Q: What does r2SCAN meta-GGA give for monoclinic Zr₇Al₂MgN₁₁ in #8?
A: The magnetic moment is 0.00 μB per atom.

Task: estimate the r2SCAN meta-GGA result for the (101) orthorhombic AgBaP₃ surface in #19 (remark: perhaps lowered by a distortion).
Answer: surface energy 0.45 J/m²

Q: What does r²SCAN+U give for orthorhombic iron(III) niobate (FeNbO₄) in #19?
A: The density is 5.35 g/cm³.

Task: estimate the r2SCAN meta-GGA result for cubic Y₃LiO₃N in #221.
Answer: contrast of the reflectance between polarisations at 633 nm 0 points, mean ε2 of the transitions between bands from 800 to 2500 nm 0.4, mean absorption of a small sphere in water from 700 to 1350 nm 47.7 μm² per μm³ and mean absorption of a small sphere in water from 400 to 700 nm 12.7 μm² per μm³

Q: What does Boltzmann equation in r²SCAN+rVV10 give for Cs3NbTe4 in Pnma (temperature: 300)?
A: The mean lattice thermal conductivity in r2SCAN with dispersion forces at 300 K is 0.18 W/(m K), the lattice thermal conductivity in its worst direction at 300 K by the Boltzmann equation in r2SCAN is 0.17 W/(m K), the ratio of the best direction's lattice thermal conductivity to the worst's at 300 K by the Boltzmann equation in r2SCAN is 1.12, the mean width of the phonons, as a share of their frequency, at 300 K by the Boltzmann equation in r2SCAN is 7.28 % and the share of the lattice thermal conductivity that is tunnelling between modes at 300 K by the Boltzmann equation in r2SCAN is 59.69 %.

Q: What does r²SCAN+rVV10 give for trigonal BiGeTe₃ in #162?
A: The shear modulus is 13 GPa and the Young's modulus is 33 GPa.

Q: What does r2SCAN meta-GGA give for trigonal Y₂CaS₃ in #164?
A: The magnetic moment is 0.00 μB per atom.

Q: What does HSE06 hybrid DFT give for orthorhombic WRbCsO₂F₄ in #40?
A: The calculated least direct gap is 5.85 eV and the calculated band gap with spin-orbit coupling is 5.71 eV.

Q: What does r2SCAN meta-GGA give for chalcopyrite copper aluminum disulfide?
A: The density is 3.50 g/cm³, the energy above competing phases is -62 meV/atom and the cohesive energy is 4.32 eV/atom.
In the lab, it shows a density of 3.47 g/cm³ (chalcopyrite).

Task: estimate the r²SCAN's bands fitted to HSE06's (with spin-orbit coupling) result for Sb2Te3 in Pnma (temperature: 600, bands: hse06, carriers: electrons, doping: 19).
Answer: band gap of the bands used, in HSE06 with spin-orbit coupling 0.66 eV

Q: What does Ziman's formula (on r²SCAN's electron-phonon coupling, with PBEsol's spin-orbit correction) give for PdPtZn2 in P4/mmm (spin-orbit: if heavy)?
A: The rise of the phonon-limited resistivity with temperature at 300 K in r2SCAN, with any correction for spin-orbit coupling is 0.351 % per K.

Q: What does r²SCAN, with independent particles give for hexagonal rhenium triboride (ReB₃) in #194?
A: The film's extinction coefficient k at 193 nm is 1.97 and the film's refractive index n at 193 nm is 2.27.

Task: estimate the r²SCAN+rVV10 result for Mg2CdCl6 in C2/m (temperature: 300).
Answer: lattice thermal conductivity in its best direction at 300 K by the Boltzmann equation in r2SCAN 3.61 W/(m K), mean lattice thermal conductivity with one isotope of each element at 300 K by the Boltzmann equation in r2SCAN 2.62 W/(m K), share of the heat-carrying phonons' scattering that is by four-phonon collisions at 300 K by the Boltzmann equation in r2SCAN 7.7 %, free path beyond which half of the heat is carried at 300 K by the Boltzmann equation in r2SCAN 29.0 nm, lattice thermal conductivity along a at 300 K by the Boltzmann equation in r2SCAN 3.61 W/(m K) and lattice thermal conductivity along b at 300 K by the Boltzmann equation in r2SCAN 3.38 W/(m K)

Task: estimate the r²SCAN+rVV10 result for BaCeAs2 in Fd-3m (temperature: 300).
Answer: lattice thermal conductivity along c at 300 K by the Boltzmann equation in r2SCAN 6.91 W/(m K)

Q: What does r2SCAN meta-GGA give for orthorhombic Ti₂YSrO₆ in #31?
A: The volume is 11.7 Å³ per atom.

Task: estimate the r2SCAN meta-GGA result for the (116) D022 Pt₃Ta surface in #139.
Answer: surface energy 2.35 J/m²